DFT results

When the gas-phase silylation Ru(Me-amd)2(CO)2 + Si2H6 → Ru(Me-amd)(SiH3)(CO)2 + SiH3N(C(CH3)(NCH3))(CH3) (Me-amd: N,N'-dimethylacetamidinate) is calculated with ωB97M-V//ωB97X-D3(BJ) (ωB97X-V for some structures) (remark: not checked against measurements), the enthalpy of reaction at 298 K is -47.9 kJ/mol, the free enthalpy of reaction Δ$_r$G at 100 °C and 1 bar is -56.3 kJ/mol, the free enthalpy of reaction Δ$_r$G at 200 °C and 1 bar is -59.1 kJ/mol, the free enthalpy of reaction Δ$_r$G at 300 °C and 1 bar is -62.0 kJ/mol and the free enthalpy of reaction Δ$_r$G at 400 °C and 1 bar is -64.9 kJ/mol.

When the gas-phase insertion reaction of SiH$_2$ with SiH$_2$I$_2$ giving SiH$_2$ISiH$_2$I is calculated with ωB97M-V//ωB97X-D3(BJ), the enthalpy of reaction at 298 K is -226.0 kJ/mol, the free enthalpy of reaction Δ$_r$G at 100 °C and 1 bar is -167.1 kJ/mol, the free enthalpy of reaction Δ$_r$G at 200 °C and 1 bar is -150.6 kJ/mol, the free enthalpy of reaction Δ$_r$G at 300 °C and 1 bar is -134.2 kJ/mol and the free enthalpy of reaction Δ$_r$G at 400 °C and 1 bar is -117.7 kJ/mol.

When the gas-phase ligand exchange Ir(Me-amd)(CO)2 + BH3 → IrH(CO)2 + BH2N(C(CH3)(NCH3))(CH3) (Me-amd: N,N'-dimethylacetamidinate) is calculated with r2SCAN-D4//ωB97X-D3(BJ) (remark: not checked against measurements), the enthalpy of reaction at 298 K is 28.8 kJ/mol.

We ran ωB97M-V//ωB97X-D3(BJ) on the gas-phase ligand exchange Ir(C2H4)2Cp + Al(CH3)3 → Ir(C2H4)2(CH3) + Al(CH3)2Cp (remark: not checked against measurements) and found that its enthalpy of reaction at 298 K is 155.6 kJ/mol, its free enthalpy of reaction Δ$_r$G at 100 °C and 1 bar is 147.7 kJ/mol, its free enthalpy of reaction Δ$_r$G at 200 °C and 1 bar is 145.2 kJ/mol, its free enthalpy of reaction Δ$_r$G at 300 °C and 1 bar is 142.6 kJ/mol and its free enthalpy of reaction Δ$_r$G at 400 °C and 1 bar is 139.9 kJ/mol.

We ran CCSD(T)//ωB97X-D3(BJ) on the gas-phase insertion Si2H6 + SiH2 → Si3H8 and found that its enthalpy of reaction at 298 K is -228.9 kJ/mol.

We ran r2SCAN-D4//ωB97X-D3(BJ) on the oxidative addition reaction RhCl(CO)$_2$ + Si$_2$H$_6$ → Rh(SiH$_3$)$_2$Cl(CO)$_2$ in the gas phase (remark: the same calculation in ωB97M-V missed its lab check on transition metals' reaction enthalpies) and found that its enthalpy of reaction at 298 K is -123.6 kJ/mol.

We ran PBE0-D3(BJ)//ωB97X-D3(BJ) on the oxidative addition reaction IrCl(CO)$_2$ + H$_2$O → IrH(OH)Cl(CO)$_2$ in the gas phase (remark: the same calculation in ωB97M-V missed its lab check on transition metals' reaction enthalpies) and found that its enthalpy of reaction at 298 K is -34.8 kJ/mol.

We ran ωB97M-V//PBE0-D3(BJ) on the gas-phase reaction Rh(acac)3 + HF → RhF(acac)2 + Hacac (acac: acetylacetonato) (remark: not checked against measurements) and found that its reaction enthalpy at 298 K is 155.1 kJ/mol, its reaction free energy at 298 K and 1 bar is 129 kJ/mol, its reaction free energy at 500 K and 1 bar is 110 kJ/mol and its reaction free energy at 700 K and 1 bar is 91 kJ/mol.